First-principles data

HSE06 run on Zn(NH2)2 (I-42d) finished: calculated least direct gap = 3.89 eV
HSE06 run on Zn3AsI3 (Cmc21) finished: calculated band gap = 2.6 eV
r2SCAN run on AlB2-type TiB2 (P6/mmm) finished: density = 4.52 g/cm³, states at Fermi level = 0.12 per eV per atom; vs expt.: density 4.52 g/cm³ (hexagonal, theoretical density)
r2SCAN run on tetragonal La3ZnO5Cl (P4/nmm, no. 129) finished: mean surface energy of the equilibrium shape = 0.45 J/m², share of the equilibrium shape on its main form of face = 64 %, flatness of the equilibrium shape = 4.11, elongation of the equilibrium shape = 1, sphericity of the equilibrium shape = 0.67, formation energy of a 5 nm particle = -3.091 eV per atom
HSE06 run on monoclinic K2Re3Se6 (C2/c, no. 15) finished: calculated least direct gap = 1.95 eV
HSE (25% exact exchange in Si, 33% in Ge) defect energies with mass action run on Si:Ga ([Ga] = 10^19.82 cm⁻³) grown at 1200 °C finished: log10 of the holes per cm³ = 19.82, log10 of the solubility per cm³ = 20.06, supersaturation = -0.137 eV
r2SCAN run on hexagonal DyNiIn(11-21) surface (P-62m, no. 189), no spin finished: surface energy = 1.2 J/m2
PBE run on +0%-strained GaN heterostructure with four AlN and then three GaN monolayers, a top layer of TiC and indium in plane 2 of the channel (remark: planes in order from the GaN) finished: sheet density = 0.000 10¹²/cm², mean barrier height = 2.34 eV, least buckling of a nitride plane = 0.59 Å
r2SCAN+rVV10 (on a learned potential's structures, which DFT didn't relax again where its forces were small, with any size correction from that potential's own relaxations) run on tetragonal Li6WN4 (P4_2/nmc, no. 137), ion: Li, by: vacancy, directions: 3 finished: migration barrier for Li by vacancies in all three directions = 0.56 eV
r2SCAN+rVV10 run on LaPdSbO6 (P312) finished: density = 6.25 g/cm³, energy above competing phases = -30 meV/atom, cohesive energy = 5.13 eV/atom
r2SCAN+rVV10 run on monoclinic Nb5Te2S2 (C2/m, no. 12) finished: energy of formation = -0.8 eV/atom
r2SCAN+rVV10 run on orthorhombic Ac2Pd2Hg (Cmmm, no. 65) finished: calculated band gap = 0.0 eV